First-principles data

monoclinic Al9 Fe3 Y2 [C2/c] by DFT (r2SCAN) → Fe–Al nearest-neighbor distance 2.50 Å, Y–Al nearest-neighbor distance 3.01 Å
monoclinic Cr2 Rb5 S6 [C2/c] by r²SCAN+rVV10 → V_zz(Cr) -2.82 ×10²¹ V/m², η_Q(Cr) 0.47, magnitude of the Cr quadrupole coupling constant 10.2 MHz, maximum chromium nuclear quadrupole resonance (NQR) frequency 5.30 MHz
rhombohedral As2 Cs2 Hg1 K2 [R-3m] by r²SCAN+rVV10 shifted to the HSE06 gap → refractive index perpendicular to the c axis at 589 nm 2.50, index of refraction along c at a wavelength of 589 nm 4.01
cubic I8 Na6 Pb1 [Fm-3m] by r²SCAN+rVV10 → convex hull distance ΔE_hull 1 meV per atom, cohesive energy E_c 2.76 eV atom⁻¹, density 4.31 g/cc, DFT+SOC formation energy -1.293 eV atom⁻¹